Cs3Nb4S8 (P-6) was studied in DFT-r2SCAN, where its volume equals 23.8 Å^3/atom.
MgInCl3 (P63/mmc) was studied in HSEsol, where its volume equals 24.8 Å^3/atom.
C40 VSi2 (P6422) was studied in DFT-PBEsol, where its average linear CTE at 300 K from full quasi-harmonic PBEsol calculations equals 8.2 ×10⁻⁶ K⁻¹ and its fraction of the positive thermal expansion canceled by negative-Grüneisen modes at 300 K (PBEsol) equals 0.0 %. Experiment gives VSi2 (P6422) a linear thermal expansion coefficient of 11.2 10⁻⁶/K (298 K).
Within r2SCAN+U, K3Mn2SbO6 (C2/m) is found to have a magnetic moment per atom of 0.00 μB per atom.
CaGdCu2Ge2 (P-3m1) was studied in DFT-r2SCAN, where its maximum local magnetic moment equals 7.06 μ_B, its saturation magnetic polarisation Js equals 0.68 T, its absolute value of the spin polarization at EF equals 2 % and its energetic preference for ferromagnetism over the lowest-lying alternative ordering equals -7.8 meV per magnetic atom.
In2TiTeO8 (P2) was studied in DFT-r2SCAN, where its ΔEf equals -2.00 eV atom⁻¹.
Within r2SCAN+D4, Bi4O5Se (P2/c) is found to have a volumetric mass density of 9.33 g/cm3 and an energy above the convex hull of competing phases of 32 meV per atom.
Within DFT-r2SCAN, EuSiO3 (Pm-3m) is found to have a maximum local magnetic moment of 6.75 μ_B, a saturation magnetic polarisation Js of 1.63 T, an absolute value of the spin polarization at EF of 94 % and an energetic preference for ferromagnetism over the lowest-lying alternative ordering of 8 meV per magnetic atom.
MgNiIrGa (F-43m) was studied in DFT-r2SCAN, where its energetic preference for ferromagnetism over the lowest-lying alternative ordering equals 6 meV per magnetic atom.
GeSbI2 (P-3m1) was studied in DFT-HSE06, where its calculated minimum direct band gap equals 0.84 eV.
FeGeF8 (C2/m) was studied in r2SCAN+U, where its energetic preference for ferromagnetism over the lowest-lying alternative ordering equals -7 meV per magnetic atom.
layered LiMoO2 (R-3m) was studied in DFT-HSE06, where its volume equals 8.8 Å^3/atom.
NaLiAuSb (Pmmn) was studied in DFT-HSE06, where its calculated minimum direct band gap equals 0.68 eV.
Within r2SCANh, LaAgO2 (R-3m) is found to have a magnetic moment per atom of 0.00 μB per atom.
Within DFT-r2SCAN, NaMn2Cl6 (C2) is found to have a magnetic moment per atom of 1.00 μB per atom.
SmMg3Rh2Hg2 (P4/mmm) was studied in DFT-r2SCAN, where its volumetric mass density equals 9.08 g/cm3 and its Fermi-level density of states equals 0.35 per eV per atom.
Within DFT-r2SCAN, CoCrN2 (P-4m2) is found to have a volumetric mass density of 5.59 g/cm3, a cohesive energy of the solid of 4.80 eV atom⁻¹ and a Fermi-level density of states of 0.19 per eV per atom.
SrMgP2Se6 (P-31c) was studied in HSEsol, where its magnetic moment per atom equals 0.00 μB per atom.
Within DFT-r2SCAN, calcium hexafluorosilicate (Cmc2_1) is found to have a ΔEf of -3.73 eV atom⁻¹. As measured, CaSiF6 (tetragonal) has a formation enthalpy of -2824 kJ/mol (298.15 K).
Within DFT-r2SCAN, β-indium monoselenide is found to have a ΔEf of -0.68 eV atom⁻¹. In experiments on InSe (phase not stated), the formation enthalpy is -28 kcal/mol, or -0.607 eV/atom (298 K).
Mn2Ni2Al (I4/mmm) was studied in r2SCAN+rVV10, where its maximum local magnetic moment equals 3.55 μ_B, its saturation magnetic polarisation Js equals 0.00 T, its absolute value of the spin polarization at EF equals 0.0 % and its energetic preference for ferromagnetism over the lowest-lying alternative ordering equals -131 meV per magnetic atom.
ZrOs2Zn (Fm-3m) was studied in DFT-r2SCAN, where its magnetic moment per atom equals 0.00 μB per atom.
Within DFT-r2SCAN, Eu3Rh8B6 (Fmmm) is found to have a calculated band gap of 0.00 eV.
Within DFT-PBE, ZrBrCl (Pnma) is found to have a volumetric mass density of 4.05 g/cm3, an energy above the convex hull of competing phases of 15 meV per atom and a cohesive energy of the solid of 4.50 eV atom⁻¹.
Within r2SCAN+rVV10, CsTl2Au3Te3 (R-3c) (no spin) is found to have a volume of 33.0 Å^3/atom.
Pt7Ga3 (Pmc21) was studied in DFT-PBE, where its ΔEf equals -0.48 eV atom⁻¹.
hydrogen (P6_3/mmc) was studied in DFT-HSE06, where its calculated minimum direct band gap equals 10.37 eV. In the lab, H2 (solid, P63/mmc) shows an optical gap of 10.9 eV (electronic excitation threshold at zero pressure).
NaInS2 (P2) was studied in DFT-r2SCAN, where its volumetric mass density equals 4.02 g/cm3, its energy above the convex hull of competing phases equals 41 meV per atom and its cohesive energy of the solid equals 3.41 eV atom⁻¹.
Within DFT (LDA), K4TeI2 (P4_122) (compare: mixture) is found to have a DFT-LDA atomic volume of 50.05 Å^3/atom and a LDA formation energy of -1.191 eV atom⁻¹.
Ba3BeZr6Cl18 (R-3c) was studied in r2SCAN+rVV10, where its volumetric mass density equals 3.77 g/cm3, its energy above the convex hull of competing phases equals -4 meV per atom and its cohesive energy of the solid equals 4.80 eV atom⁻¹.
Within DFT-PBE, Cr(SO4)(OH) (Cc) is found to have a ΔEf of -1.45 eV atom⁻¹.
NiMnTeO6 (P312) was studied in r2SCAN+U, where its calculated band gap equals 2.57 eV.